First-principles data

formula & space group & case & theory & remark & result \\
\hline
(1 1 0)-oriented TiW surface & Cmme, orthorhombic & 7.7 Å thick film & r2SCAN & - & average nearest-neighbor distance 2.594 Å; distance between the top and bottom atomic planes of the slab 6.290 Å; shortest interatomic distance 2.523 Å \\
(0 0 1)-oriented CsTiTe$_2$ surface & C2/c, monoclinic & 11.8 Å thick film & HSE06 & - & average nearest-neighbor distance 2.959 Å; distance between the top and bottom atomic planes of the slab 10.60 Å; shortest interatomic distance 2.525 Å \\
(0 1 0)-oriented MgIrP surface & P2$_1$/c, monoclinic & 10.3 Å thick film & r2SCAN & - & average nearest-neighbor distance 2.416 Å; distance between the top and bottom atomic planes of the slab 8.994 Å; shortest interatomic distance 2.245 Å \\
Mg4Ag5Zn & P4/mmm & (110) surface, 9.2 Å film & r2SCAN & - & average nearest-neighbor distance 2.783 Å; distance between the top and bottom atomic planes of the slab 7.184 Å; shortest interatomic distance 2.701 Å \\
(1 0 0)-oriented CsRbBi$_2$S$_4$ surface & C2, monoclinic & 11.8 Å thick film & r2SCAN & - & average nearest-neighbor distance 2.734 Å; distance between the top and bottom atomic planes of the slab 10.70 Å; shortest interatomic distance 2.526 Å \\
TiPt8 & I4/mmm & (100) surface, 12.4 Å film & r2SCAN & - & average nearest-neighbor distance 2.699 Å; distance between the top and bottom atomic planes of the slab 10.98 Å; shortest interatomic distance 2.658 Å \\
Y2Zr2O7 & C2/m & (010) surface, 9.4 Å film & HSE06 & - & average nearest-neighbor distance 2.008 Å; distance between the top and bottom atomic planes of the slab 8.256 Å; shortest interatomic distance 1.925 Å \\
TaW3Si8 & C2/m & (001) surface, 4.0 Å film & r2SCAN & - & average nearest-neighbor distance 2.511 Å; distance between the top and bottom atomic planes of the slab 2.469 Å; shortest interatomic distance 2.469 Å \\
(11-20)-oriented CoNi surface & P-6m2, hexagonal & 3.7 Å thick film & PBEsol & - & average nearest-neighbor distance 2.321 Å; distance between the top and bottom atomic planes of the slab 2.322 Å; shortest interatomic distance 2.247 Å \\
Ca2Zn3Al & Cm & (010) surface, 6.7 Å film & r2SCAN & - & average nearest-neighbor distance 2.759 Å; distance between the top and bottom atomic planes of the slab 4.791 Å; shortest interatomic distance 2.582 Å \\
(0 1 0)-oriented CoIn$_2$ surface & Fddd, orthorhombic & 4.7 Å thick film & PBEsol & - & average nearest-neighbor distance 2.489 Å; distance between the top and bottom atomic planes of the slab 3.603 Å; shortest interatomic distance 2.242 Å \\
(1 1 0)-oriented NbN surface & I4$_1$md, tetragonal & 6.1 Å thick film & r2SCAN & - & average nearest-neighbor distance 2.129 Å; distance between the top and bottom atomic planes of the slab 4.997 Å; shortest interatomic distance 2.110 Å \\
(1 1 0)-oriented RhCo$_2$Al$_3$ surface & P4/mmm, tetragonal & 6.1 Å thick film & PBEsol & - & average nearest-neighbor distance 2.442 Å; distance between the top and bottom atomic planes of the slab 4.218 Å; shortest interatomic distance 2.364 Å \\
Cl3RbSr (001) & Pnma & 11.4 Å slab & r2SCAN & - & average nearest-neighbor distance 2.926 Å; distance between the top and bottom atomic planes of the slab 10.07 Å; shortest interatomic distance 2.775 Å \\
ScIn$_4$N$_5$ & - & thin (100)-oriented layer, film thickness ~7 Å, {310}-oriented with respect to the parent cubic axes, Ga in place of the outermost In & PBEsol & - & average nearest-neighbor distance 2.095 Å; thickness between the outermost atoms 7.420 Å; distance from a substituted site to the nearest host atom in the film 1.997 Å \\
(10-11)-oriented omega-phase Ti surface & - & 20.5 Å thick film & r2SCAN & - & average nearest-neighbor distance 2.677 Å; distance between the top and bottom atomic planes of the slab 19.16 Å; shortest interatomic distance 2.628 Å \\
(1 1 0)-oriented Co$_2$CuAl$_4$ surface & I4/mmm, tetragonal & 9.8 Å thick film & r2SCAN & - & average nearest-neighbor distance 2.542 Å; distance between the top and bottom atomic planes of the slab 8.055 Å; shortest interatomic distance 2.406 Å \\
(0 1 0)-oriented Li$_3$OsO$_4$ surface & C2/m, monoclinic & 4.3 Å thick film & r2SCAN & not the ground state & average nearest-neighbor distance 1.843 Å; distance between the top and bottom atomic planes of the slab 4.596 Å; shortest interatomic distance 1.739 Å \\
(10-10)-oriented Ni$_2$AuCuSn$_4$ surface & P-3m1, trigonal & 10.5 Å thick film & r2SCAN & - & average nearest-neighbor distance 2.563 Å; distance between the top and bottom atomic planes of the slab 9.300 Å; shortest interatomic distance 2.508 Å \\
(1 0 1)-oriented Pt$_4$Ag surface & I4/m, tetragonal & 9.9 Å thick film & r2SCAN & - & average nearest-neighbor distance 2.653 Å; distance between the top and bottom atomic planes of the slab 8.740 Å; shortest interatomic distance 2.599 Å \\
TiWSi4 & C2/m & (001) surface, 14.1 Å film & r2SCAN & - & average nearest-neighbor distance 2.470 Å; distance between the top and bottom atomic planes of the slab 12.88 Å; shortest interatomic distance 2.342 Å \\
(1 0 0)-oriented La$_2$RuZn$_4$ surface & P4/nmm, tetragonal & 7.1 Å thick film & r2SCAN & - & average nearest-neighbor distance 2.619 Å; distance between the top and bottom atomic planes of the slab 6.069 Å; shortest interatomic distance 2.468 Å \\
(3 1 1)-oriented PtCu$_3$ surface & Pm-3m, cubic & 6.6 Å thick film & r2SCAN & - & average nearest-neighbor distance 2.511 Å; distance between the top and bottom atomic planes of the slab 5.307 Å; shortest interatomic distance 2.480 Å \\
CsKS & P4/nmm & (100) surface, 10.1 Å film & HSE06 & - & average nearest-neighbor distance 3.166 Å; distance between the top and bottom atomic planes of the slab 8.112 Å; shortest interatomic distance 3.038 Å \\
(0 1 0)-oriented InGa$_2$Al$_2$P$_5$ surface & Cm, monoclinic & 5.9 Å thick film & HSE06 & - & average nearest-neighbor distance 2.355 Å; distance between the top and bottom atomic planes of the slab 4.495 Å; shortest interatomic distance 2.314 Å \\
Bi4S5Se & C2/m & (010) surface, 4.0 Å film & r2SCAN & - & average nearest-neighbor distance 2.556 Å; distance between the top and bottom atomic planes of the slab 3.168 Å; shortest interatomic distance 2.517 Å \\
(1 0 0)-oriented Tl$_2$ZnF$_4$ surface & I4/mmm, tetragonal & 6.2 Å thick film & HSE06 & - & average nearest-neighbor distance 2.235 Å; distance between the top and bottom atomic planes of the slab 4.178 Å; shortest interatomic distance 1.940 Å \\
auricupride (AuCu$_3$) & - & (3 1 1) slab, 6.7 Å thick film & r2SCAN & - & average nearest-neighbor distance 2.518 Å; distance between the top and bottom atomic planes of the slab 5.453 Å; shortest interatomic distance 2.457 Å \\
(0 0 1)-oriented Ta$_2$NbW$_3$Mo$_6$ surface & Immm, orthorhombic & 6.7 Å thick film & r2SCAN & - & average nearest-neighbor distance 2.698 Å; distance between the top and bottom atomic planes of the slab 4.469 Å; shortest interatomic distance 2.662 Å \\
SnCdSe2 & P4/mmm & (110) surface, 11.6 Å film & PBEsol & - & average nearest-neighbor distance 2.773 Å; distance between the top and bottom atomic planes of the slab 8.675 Å; shortest interatomic distance 2.747 Å \\
Ti5CrN6 & C2/m & (010) surface, 4.4 Å film & PBEsol & not the ground state & average nearest-neighbor distance 2.033 Å; distance between the top and bottom atomic planes of the slab 2.927 Å; shortest interatomic distance 1.991 Å \\
(0 0 1)-oriented MgSnGe$_2$O$_6$ surface & C2/c, monoclinic & 8.0 Å thick film & HSE06 & - & average nearest-neighbor distance 1.794 Å; distance between the top and bottom atomic planes of the slab 6.955 Å; shortest interatomic distance 1.703 Å \\